DFT results

[r2SCAN+rVV10] HfN(100) [Fm3̄m] with an Au(100) [Fm3̄m] overlayer: W_sep = 2.61 J m-2, minimum interfacial distance = 2.74 Å, CPD = 3.04 eV
[r2SCAN+rVV10] MgAl₂O₄(110) [Fd3̄m] with a Co₂MnSi(110) [Fm3̄m] overlayer (remark: this method failed a lab check: work of separation): W_sep = 1.49 J m-2